First-principles data

Compound & Space group & System & Theory & Remark & Result \\
\hline
pristine monoclinic HfO2(-111) slab after swapping 0.8 O atoms per nm² for 2 Br atoms each & - & reaction O(surface) + Br2(g) → 2 Br(surface) + 1/2 O2(g), periodic surface cell, 1.31 nm² in area & RPBE//r²SCAN+rVV10 & not checked against measurements & mean reaction energy (from zero up to this coverage) 0.09 eV \\
wurtzite GaN with Dy on 33.3% of the cation sites & - & stress-free, one quasi-random Ga32Dy16N48 cell & LDA & not checked against measurements & longitudinal sound speed along c at open circuit 5.78 km/s \\
Cl on the Si site at the coincidence interface between B20 CoSi(001) and O-terminated α-quartz SiO2(0001) & - & one solute per 1.54 nm² of interface, lattice-matched at 8:7 surface cells with a 0° twist, mismatch strain of 2.9% and 1.8% taken up by SiO2 & RPBE & not checked against measurements; an idealized interface, with no sites tried inside the SiO2; the partner has distorted; the host has moments that may be an artifact; the interface was relaxed in a higher electronic state; the solute relaxes over 1 Å off that site & segregation energy from a substitutional site in bulk CoSi (negative if bound) (most stable site) -4.36 eV \\
tetragonal Al3Zr & I4/mmm, #139 & anti-site disordering, D0_23 structure, long-range order parameter S = 0.74 (1 = ordered, 0 = random) & PBEsol & - & typical distance from Zr to the nearest Zr 3.06 Å; typical distance from Zr to the nearest Al 2.82 Å; typical distance from Al to the nearest Al 2.79 Å \\
adsorbed S monomer on graphene & - & - & r²SCAN+rVV10 & not checked against measurements & adsorption energy from the free atom (negative if bound) -0.535 eV \\
clean Ru(10-10) surface & - & aniline adsorbed, surface cell area 0.92 nm², p = 10 Pa & transition-state theory on rev-vdW-DF2//r²SCAN+rVV10 & this method missed its lab check on desorption; its electronic state is in doubt; r2SCAN+rVV10's magnetism here may be an artefact & log10 of the equilibrium fractional coverage by the intact molecule, ignoring reactions (250 °C) 0.0 \\
Be + Ne system (two neutral atoms in free space) & - & lowest electronic state found, relative to the separated-atom limit & scalar-relativistic CCSD(T) & not checked against measurements & interaction energy (1.2 Å apart) 3.945 eV; interaction energy (1.3 Å apart) 2.817 eV; interaction energy (1.4 Å apart) 2.143 eV; interaction energy (1.5 Å apart) 1.713 eV; interaction energy (1.6 Å apart) 1.411 eV; interaction energy (1.8 Å apart) 0.981 eV \\
gaseous ZrF2(OH)2⁺ & - & doublet, cation of: difluorodihydroxozirconium & ωB97X-D3(BJ) & - & O-Zr-O angle 96 degrees \\